Computed values

Compound	Space group	Case	Theory	Remark	A_iso(¹⁸³W) [MHz]
diamond-cubic Ge	-	W at a substitutional site, at the measured lattice, charge 0, spin 1, about Td symmetry, nucleus: W with 4 Ge at 2.48 Å, part of the defect and with the most spin	PBEsol on HSE06 geometries	transition-metal guests' couplings missed their lab check; much of the isotropic part may be the PAW potential's error; the PAW potential made test molecules' isotropic parts too large; the orbital term is left out, and may be large; the isotropic part lacks core polarization	-15.0
monoclinic HfO2	P21/c	Al on Hf's site next to W on Hf's site, charge -1, spin 1, about C1 symmetry, nucleus: W with 7 O at 2.04 to 2.20 Å, part of the defect and with the most spin	PBEsol on HSE06 geometries	transition-metal guests' couplings missed their lab check; much of the isotropic part may be the PAW potential's error; the PAW potential made test molecules' isotropic parts too large; the orbital term is left out, and may be large; the isotropic part lacks core polarization	-112
ZrHfO4	Pc, monoclinic	Si replacing Hf adjacent to W replacing Hf, polar orthorhombic phase, Hf and Zr in alternate (001) planes, charge -1, spin 3/2, about C1 symmetry, nucleus: W with 6 O at 2.06 to 2.18 Å, part of the defect and with the most spin	PBEsol on HSE06 geometries	transition-metal guests' couplings missed their lab check; much of the isotropic part may be the PAW potential's error; the PAW potential made test molecules' isotropic parts too large; the orbital term is left out, and may be large; the isotropic part lacks core polarization	-59.6
ZnGaInO4	P2/m, monoclinic	N replacing O adjacent to W replacing In, Ga and Zn ordered in rows, charge +1, spin 1/2, on the In site with 6 O at a mean 2.19 Å and the O site with 1 Ga and 3 In at a mean 2.15 Å, about Cs symmetry, nucleus: W with 1 N at 1.80 Å and 5 O at 2.02 to 2.33 Å, part of the defect and with the most spin	HSE06	transition-metal guests' couplings missed their lab check; sensitive to the k-mesh; much of the isotropic part may be the PAW potential's error; the PAW potential made test molecules' isotropic parts too large; rough, as it's sensitive to the k-mesh; the orbital term is left out, and may be large; the isotropic part lacks core polarization; in a test radical the isotropic part was over 25% off the all-electron value	-90.5